First-principles data

rev-vdW-DF2 run on CH3CC(ads) → CH2CC(ads) + H(ads) on RuAl(110) with mixed Al/Ru termination finished: length of the breaking C-H bond in the transition state = 1.61 Å, transition-state imaginary-mode wavenumber with immobile slab atoms, sign dropped = 798 cm⁻¹, Bader charge on the adsorbate in the transition state (net) = -1.24 e, E_ZPE(TS) − E_ZPE(IS) = -0.16 eV
rev-vdW-DF2 run on reaction NiCp(NO)* → Ni(cyclo[CCHCHCHCH])(NO)* + H* on Ni/Si-terminated NiSi(111) precovered with 1.9 (Cp) per nm², 1.54 nm² cell finished: length of the breaking C-H bond in the transition state = 1.53 Å, transition-state imaginary-mode wavenumber with immobile slab atoms, sign dropped = 1309 cm⁻¹, Bader charge on the adsorbate in the transition state (net) = -2.71 e, E_ZPE(TS) − E_ZPE(IS) = -0.20 eV
rev-vdW-DF2 run on the reaction MoO2(acac)2* → MoO2(CH3C(O)CC(CH3)O)(acac)* + H* on Mo(110) precovered with 3.4 C2H5 per nm², 1.75 nm² cell, acac: acetylacetonate finished: length of the breaking C-H bond in the transition state = 1.56 Å, transition-state imaginary-mode wavenumber with immobile slab atoms, sign dropped = 1115 cm⁻¹, Bader charge on the adsorbate in the transition state (net) = -3.13 e, E_ZPE(TS) − E_ZPE(IS) = -0.17 eV
rev-vdW-DF2 run on reaction Ru(C6H6)(chd)* → Ru(cyclo[CCHCHCHCHCH])(chd)* + H* on Ru(10-15) precovered with 11.8 H per nm², 1.69 nm² cell, chd: 1,3-cyclohexadiene finished: length of the breaking C-H bond in the transition state = 1.69 Å, transition-state imaginary-mode wavenumber with immobile slab atoms, sign dropped = 787 cm⁻¹, Bader charge on the adsorbate in the transition state (net) = -0.39 e, E_ZPE(TS) − E_ZPE(IS) = -0.20 eV
rev-vdW-DF2 run on the reaction C2H5* → CH3CH* + H* on Si/Ti-terminated C54-TiSi2(131) (axes a < b < c) finished: length of the breaking C-H bond in the transition state = 1.92 Å, transition-state imaginary-mode wavenumber with immobile slab atoms, sign dropped = 287 cm⁻¹, Bader charge on the adsorbate in the transition state (net) = -1.45 e, E_ZPE(TS) − E_ZPE(IS) = -0.15 eV
rev-vdW-DF2 run on H loss from Nb(CH3)3Cl2* to give Nb(CH2)(CH3)2Cl2* and H* on the Si-terminated (10-12) facet of NbSi2 already carrying 13.7 Si adatoms per nm², 1.53 nm² cell (remark: the layer has a lower arrangement that the search missed) finished: length of the breaking C-H bond in the transition state = 1.82 Å, transition-state imaginary-mode wavenumber with immobile slab atoms, sign dropped = 226 cm⁻¹, Bader charge on the adsorbate in the transition state (net) = -1.02 e, E_ZPE(TS) − E_ZPE(IS) = -0.16 eV
rev-vdW-DF2 run on CH* + O* → OH* + C* on the Ir(100) surface finished: length of the breaking C-H bond in the transition state = 1.31 Å, H–O distance in the transition state, forming bond = 1.27 Å, transition-state imaginary-mode wavenumber with immobile slab atoms, sign dropped = 1364 cm⁻¹, Bader charge on the adsorbate in the transition state (net) = -0.86 e, E_ZPE(TS) − E_ZPE(IS) = -0.10 eV
rev-vdW-DF2 run on elementary step CH3C(CH)CH2* → CH3C(CH)CH* + H* on the Al/Cu-terminated θ-CuAl2(101) surface (remark: the surface itself rearranges) finished: length of the breaking C-H bond in the transition state = 1.78 Å, transition-state imaginary-mode wavenumber with immobile slab atoms, sign dropped = 819 cm⁻¹, Bader charge on the adsorbate in the transition state (net) = -1.83 e, E_ZPE(TS) − E_ZPE(IS) = -0.19 eV
rev-vdW-DF2 run on elementary step CH3CC* + * → CH2CC* + H* on Ni2Al3(10-11) with Al termination finished: length of the breaking C-H bond in the transition state = 1.62 Å, transition-state imaginary-mode wavenumber with immobile slab atoms, sign dropped = 1186 cm⁻¹, Bader charge on the adsorbate in the transition state (net) = -3.10 e, E_ZPE(TS) − E_ZPE(IS) = -0.18 eV
rev-vdW-DF2 run on CCH2NH2(ads) → CCHNH2(ads) + H(ads) on CoSi2(110) with mixed Co/Si termination finished: length of the breaking C-H bond in the transition state = 1.64 Å, transition-state imaginary-mode wavenumber with immobile slab atoms, sign dropped = 700 cm⁻¹, Bader charge on the adsorbate in the transition state (net) = -1.42 e, E_ZPE(TS) − E_ZPE(IS) = -0.18 eV
rev-vdW-DF2 run on the reaction Zr(MeCp)2* → Zr(cyclo[C(CH2)CHCHCHCH])(MeCp)* + H* on Si-terminated ZrSi2(021) (axes c < a < b) finished: length of the breaking C-H bond in the transition state = 1.70 Å, transition-state imaginary-mode wavenumber with immobile slab atoms, sign dropped = 728 cm⁻¹, Bader charge on the adsorbate in the transition state (net) = -0.10 e, E_ZPE(TS) − E_ZPE(IS) = -0.20 eV
rev-vdW-DF2 run on reaction Mo(N(CH3)2)4* → Mo(CH3NCH2)(N(CH3)2)3* + H* on Si-terminated tetragonal MoSi2(112) precovered with 3.6 N(CH3)2 per nm², 1.65 nm² cell finished: length of the breaking C-H bond in the transition state = 1.78 Å, transition-state imaginary-mode wavenumber with immobile slab atoms, sign dropped = 617 cm⁻¹, Bader charge on the adsorbate in the transition state (net) = 0.01 e, E_ZPE(TS) − E_ZPE(IS) = -0.16 eV
rev-vdW-DF2 run on cyclo[C(O)CH2CH2CCHCH2CH2CH]* + O* → cyclo[C(O)CCH2CH2CHCCH2CH2]* + OH* on Pt(111) finished: length of the breaking C-H bond in the transition state = 1.37 Å, H–O distance in the transition state, forming bond = 1.26 Å, transition-state imaginary-mode wavenumber with immobile slab atoms, sign dropped = 1384 cm⁻¹, Bader charge on the adsorbate in the transition state (net) = -0.71 e, E_ZPE(TS) − E_ZPE(IS) = -0.15 eV
rev-vdW-DF2 run on the reaction cyclo[C(CH3)(O)CHCCHCH]* → cyclo[C(CH3)(O)CHCCCH]* + H* on Rh(100) finished: length of the breaking C-H bond in the transition state = 1.68 Å, transition-state imaginary-mode wavenumber with immobile slab atoms, sign dropped = 774 cm⁻¹, Bader charge on the adsorbate in the transition state (net) = -0.83 e, E_ZPE(TS) − E_ZPE(IS) = -0.14 eV
rev-vdW-DF2 run on reaction Ni(tmeda)Cl2* → Ni(CH3N(CH3)CH2CHN(CH3)CH3)Cl2* + H* on Al-terminated NiAl(100), tmeda: tetramethylethylenediamine (remark: the barrier may be far too high, as the path may not begin at the reactant's lowest pose; it probably has a faster way to split) finished: length of the breaking C-H bond in the transition state = 2.12 Å, transition-state imaginary-mode wavenumber with immobile slab atoms, sign dropped = 77 cm⁻¹, Bader charge on the adsorbate in the transition state (net) = -2.46 e, E_ZPE(TS) − E_ZPE(IS) = -0.24 eV
rev-vdW-DF2 run on reaction Zr(CH3)2Cp2* → Zr(CH2)(CH3)Cp2* + H* on Al-terminated D023-ZrAl3(110) (remark: the barrier may be too low, as DFT didn't follow the whole path) finished: length of the breaking C-H bond in the transition state = 1.51 Å, transition-state imaginary-mode wavenumber with immobile slab atoms, sign dropped = 1136 cm⁻¹, Bader charge on the adsorbate in the transition state (net) = -0.98 e, E_ZPE(TS) − E_ZPE(IS) = -0.15 eV
rev-vdW-DF2 run on reaction cod* → cyclo[CH2CH2CHCHCH2CHCHCH]* + H* on Al/Cu-terminated η2-CuAl(001) (axes b < c < a), cod: 1,5-cyclooctadiene finished: length of the breaking C-H bond in the transition state = 1.81 Å, transition-state imaginary-mode wavenumber with immobile slab atoms, sign dropped = 250 cm⁻¹, Bader charge on the adsorbate in the transition state (net) = -1.89 e, E_ZPE(TS) − E_ZPE(IS) = -0.18 eV
rev-vdW-DF2 run on reaction Co(acac)2* → Co(CH3C(O)CHC(CH2)O)(acac)* + H* on Co/Si-terminated CoSi(100) precovered with 2.6 N(CH3)2 per nm², 1.56 nm² cell, acac: acetylacetonate finished: length of the breaking C-H bond in the transition state = 1.52 Å, transition-state imaginary-mode wavenumber with immobile slab atoms, sign dropped = 794 cm⁻¹, Bader charge on the adsorbate in the transition state (net) = -0.59 e, E_ZPE(TS) − E_ZPE(IS) = -0.07 eV
rev-vdW-DF2 run on reaction Pt(CH3)3(Cp)* → Pt(cyclo[CCHCHCHCH])(CH3)3* + H* on Si-terminated PtSi(011) (axes b < a < c) precovered with 5.7 I per nm², 1.58 nm² cell (remark: the layer rearranges into a higher form than its reference, and a lower one may exist) finished: length of the breaking C-H bond in the transition state = 1.69 Å, transition-state imaginary-mode wavenumber with immobile slab atoms, sign dropped = 806 cm⁻¹, Bader charge on the adsorbate in the transition state (net) = -0.55 e, E_ZPE(TS) − E_ZPE(IS) = -0.15 eV
rev-vdW-DF2 run on the reaction NiCp(NO)* → Ni(cyclo[CCHCHCHCH])(NO)* + H* on Si-terminated NiSi2(111) precovered with 7.8 H per nm², 1.15 nm² cell (remark: the surface itself rearranges; the layer rearranges into a higher form than its reference, and a lower one may exist) finished: length of the breaking C-H bond in the transition state = 1.51 Å, transition-state imaginary-mode wavenumber with immobile slab atoms, sign dropped = 1333 cm⁻¹, Bader charge on the adsorbate in the transition state (net) = -2.15 e, E_ZPE(TS) − E_ZPE(IS) = -0.18 eV